Simulation summary

Within r2SCAN+rVV10, the reaction Ti(NMe2)3* → Ti(NMe2)2* + NMe2* (further dissociation; following Ti(NMe2)4 → Ti(NMe2)3* + NMe2*; the grafted Ti is bonded to three O of the surface) on bare TiO₂(101) in the anatase structure (cell area 1.16 nm²) is found to have a TS bond length of the new N-Ti bond of 2.03 Å and a saddle-point distance R(Ti···N) of the bond broken in the reaction of 3.03 Å.